crystal & space group & case & theory & result \\
\hline
cubic Ni8O7 & Fm-3m, No. 225 & vacancy: Ni1 & r2SCAN, with the LDA for the positron & lifetime of delocalized positrons in the perfect lattice 107 ps; share of the positron within 2 Å of the missing Ni1 85 % \\
cubic CeNaRb2F6 & Fm-3m, No. 225 & - & r2SCAN, with the LDA for the positron & lifetime of delocalized positrons in the perfect lattice 193 ps \\
elpasolite CeNaCs2F6 & - & - & r2SCAN, with the LDA for the positron & lifetime of delocalized positrons in the perfect lattice 192 ps \\
Li2Ni6O7 & Fm-3m & - & two-component LDA & lifetime of delocalized positrons in the perfect lattice 111 ps \\
YbCu2 & Fd-3m & - & r2SCAN, with the LDA for the positron & lifetime of delocalized positrons in the perfect lattice 131 ps \\
triclinic ordered Na0.75Li0.25CdAlP2 & P1, No. 1 & - & r2SCAN, with the LDA for the positron & lifetime of delocalized positrons in the perfect lattice 240 ps \\
tetragonal PdBeSe2 & P4_2/mmc, No. 131 & - & r2SCAN, with the LDA for the positron & lifetime of delocalized positrons in the perfect lattice 201 ps \\
orthorhombic NiBaLi2K2As2S2 & Pmma, No. 51 & - & r2SCAN, with the LDA for the positron & lifetime of delocalized positrons in the perfect lattice 224 ps \\
trigonal PdAg7F4 & P-3m1, No. 164 & - & r2SCAN, with the LDA for the positron & lifetime of delocalized positrons in the perfect lattice 134 ps \\
cubic CeAg2LiF6 & Fm-3m, No. 225 & - & r2SCAN, with the LDA for the positron & lifetime of delocalized positrons in the perfect lattice 168 ps \\
tetragonal Rh5NaP3 & P4/nmm, No. 129 & - & r2SCAN, with the LDA for the positron & lifetime of delocalized positrons in the perfect lattice 217 ps \\
monoclinic Ag3F5 & C2/m, No. 12 & - & r2SCAN, with the LDA for the positron & lifetime of delocalized positrons in the perfect lattice 182 ps \\
Zn2CoTa2O8 & C2/c & - & two-component LDA & lifetime of delocalized positrons in the perfect lattice 155 ps \\
rhombohedral AlNiLiBr6 & R3, No. 146 & - & r2SCAN, with the LDA for the positron & lifetime of delocalized positrons in the perfect lattice 280 ps \\